Computed values

| formula | symmetry | method | remark | formation energy from the elements [eV per atom] | observed |
|---|---|---|---|---|---|
| Ti5Fe4Au | P4/mmm, tetragonal | r2SCAN meta-GGA | - | -0.25 | - |
| SrCa3Ti4O12 | Amm2, orthorhombic | DFT-LDA | doubtful: it includes the strain energy of another functional's geometry | -3.57 | - |
| V5Pd2 | I4/mmm, tetragonal | PET-OMat-S (machine-learned potential) | - | -0.15 | - |
| Co4PtCu | Pmm2, orthorhombic | GGA-PBEsol | - | 0.02 | - |
| LaPtSbO6 | P312 | r2SCAN meta-GGA | - | -2.02 | - |
| MgLi2GeSe4 | I-42m, tetragonal | r2SCAN meta-GGA | - | -1.06 | - |
| Co2Ag2CuRh | C2/m | DFT-LDA | doubtful: it includes the strain energy of another functional's geometry | 0.33 | - |
| Mn3Co4Pd | P-4m2, tetragonal | rev-vdW-DF2 | doubtful: it includes the strain energy of another functional's geometry | 0.12 | - |
| Zr5Sb4 | P6_3/mcm, hexagonal | r2SCAN meta-GGA | - | -0.77 | - |
| Pd3Au2AgPb2 | Amm2, orthorhombic | GGA-PBEsol | - | -0.09 | - |
| Pb4GeS4Se | R3m, rhombohedral | N12 | - | -0.37 | - |
| C30H16N9 | P-1, triclinic | BEEF-vdW | - | 0.11 | - |
| IrNTe | P2_1/c, monoclinic | mBEEF | - | 0.34 | - |
| InGaAs2 | Pmm2, orthorhombic | PBEsol+D3 | - | -0.01 | - |
| Cd2Be3Se5 | I-4m2, tetragonal | revTPSS | doubtful: it includes the strain energy of another functional's geometry | -0.65 | - |
| MnNiPt6 | I4/mmm, tetragonal | GGA-PBEsol | - | -0.16 | - |
| Fe5RhPt2 | I4/mmm | MS-PBEl | doubtful: it includes the strain energy of another functional's geometry | -0.16 | - |
| Co2C | P-31m | r2SCAN meta-GGA | - | 0.25 | Co2C (Pnnm): formation enthalpy = 16.8 kJ/mol (298 K) |
| TiSnPtSe6 | P3m1, trigonal | HSE06+D3(BJ) | doubtful: it includes the strain energy of another functional's geometry | -0.69 | - |
| Mo2WMn6Si3 | C2/m | r2SCAN meta-GGA | - | -0.07 | - |
| Mn4NiIr3 | I4/mmm, tetragonal | MACE-MPA-0 (machine-learned potential) | - | -0.16 | - |
| UReB4 | Cmmm | GGA-PBEsol | - | -0.55 | - |
| Nb10Ge7 | P-31m, trigonal | SCAN+rVV10 | - | -0.58 | - |
| ZrTaGa4 | P6/mmm | r2SCAN meta-GGA | - | -0.20 | - |
| HfCr2TiN2 | Pm, monoclinic | SevenNet-l3i5 (machine-learned potential) | - | -0.77 | - |
| LiFe3C | Pm-3m | MS-PBEl | - | 0.21 | - |
| Mg3RuPd2Ge3 | P-62m, hexagonal | SCAN | doubtful: it includes the strain energy of another functional's geometry | -0.55 | - |
| FeSi4O4 | Cmmm, orthorhombic | rev-vdW-DF2 | - | -1.15 | - |
| Pt4S6SeTe | P3m1 | HSE06 hybrid DFT | doubtful: it includes the strain energy of another functional's geometry | -0.39 | - |
| HfGe2 | Cmcm | r2SCAN meta-GGA | - | -0.48 | - |
| V2WC2 | Cmc2_1, orthorhombic | TPSS | doubtful: it includes the strain energy of another functional's geometry | -0.41 | - |
| Sr2Al2Te5 | P-3m1 | HSE06+D3(BJ) | doubtful: it includes the strain energy of another functional's geometry | -1.03 | - |